Simulation summary

With the RPA on formation and cohesion (on r2SCAN's orbitals), we obtain for orthorhombic Sc$_{2}$Ir$_{5}$AlB$_{2}$ (space group Pmmm) a cohesive energy by the RPA of 6.50 eV per atom and a formation energy by the RPA of -0.64 eV per atom.
With r2SCAN+rVV10, we obtain for rhombohedral Sc$_{4}$As$_{3}$ (space group R-3m) a density of 4.37 g/cm³, an energy above competing phases of 113 meV/atom, a cohesive energy of 5.02 eV/atom and a states at Fermi level of 0.49 per eV per atom.
Calculations on rhombohedral BaIn$_{2}$BiSb (space group R-3m) (start: r²SCAN) with G0W0's levels and their symmetry (from r2SCAN, with HSE06's spin-orbit coupling) yield a margin of the class by G0W0 of 0.82 eV and an inversion energy by G0W0 (negative if inverted) of -0.97 eV.
Calculations on BaYO(BO3) (space group C2/m) with r²SCAN yield a volume of 13.9 Å³ per atom.